{"compound": "Pd2RhAl", "space_group": "P4/mmm", "method": "DFT-PBEsol", "bulk modulus [GPa]": 208}
{"compound": "V₃Cu₂ intermetallic", "space_group": "I4/mmm", "system": "under 4 GPa pressure", "method": "HISS", "volume [Å³/atom]": 12}
{"compound": "SrLaZnNbO6", "space_group": "P1", "method": "DFT-r2SCAN", "remark": "doubtful", "energy of formation [eV/atom]": -3.0}
{"compound": "Li2PtH6", "space_group": "Fm-3m", "system": "+3.6% biaxial strain in the (001) plane, other dimensions held", "method": "DFT-HSE06", "calculated smallest direct gap [eV]": 5.538}
{"compound": "LaNiIn3", "space_group": "I-4m2", "method": "AM05", "remark": "doubtful: it includes the strain energy of another functional's geometry", "energy of formation [eV/atom]": -0.2}
{"compound": "ordered Ga₀.₇₅Al₀.₂₅P₀.₂₅As₀.₇₅", "space_group": "P3m1", "method": "PBE0", "calculated band gap [eV]": 2.3}
{"compound": "AuSn2In", "space_group": "P4/mmm", "method": "TPSS", "remark": "doubtful: it includes the strain energy of another functional's geometry", "energy of formation [eV/atom]": 0.0}
{"compound": "ordered Cd₀.₅Hg₀.₅Se", "space_group": "Cm", "method": "DFT-r2SCAN", "mean distance from Hg to its 4 nearest neighbours [Å]": 2.677}
{"compound": "Ba₂ZrSnO₆ (barium zirconium tin oxide)", "space_group": "R3̄", "method": "MS-PBEl", "energy of mixing from BaSnO3 and BaZrO3 in the R-3c structure [meV/atom]": -23.70}
{"compound": "Ca₄PbTe₅ (calcium lead telluride)", "space_group": "I4/mmm", "method": "DD-RSH-CAM", "calculated smallest direct gap [eV]": 1.722}
{"compound": "BaSr3Mg2As2P2", "space_group": "Cm", "method": "DFT-HSE06", "remark": "doubtful: it includes the strain energy of another functional's geometry", "energy of mixing from BaSr3Mg2As4 and BaSr3Mg2P4 in the Cm structure [meV/atom]": -4.606}
{"compound": "AsBaBiSb", "space_group": "Cm", "method": "DFT-PBEsol", "volume [Å³/atom]": 32}
{"compound": "Hf₂AlC (hafnium aluminum carbide)", "space_group": "R3̄m", "method": "OFR2", "density of states within about 0.2 eV of the Fermi level [states/eV per atom]": 0.279, "mean Fermi velocity [10⁵ m/s]": 5.593}
{"compound": "nickel phosphorus triselenide", "space_group": "C2/m", "system": "+3.6% (001) biaxial strain", "method": "r2SCAN+rVV10", "remark": "not the ground state", "lowest optical phonon at the zone centre (negative if imaginary) [cm⁻¹]": 74.47}
{"compound": "Ca2La4Sn2CN", "space_group": "I4/mmm", "method": "DFT-HSE06", "remark": "without LO-TO splitting", "top optical phonon [cm-1]": 411}
{"compound": "PtRh₂Cd intermetallic", "space_group": "Cmmm", "method": "vdW-DF2", "lowest optical phonon at the zone centre (negative if imaginary) [cm⁻¹]": 33.01}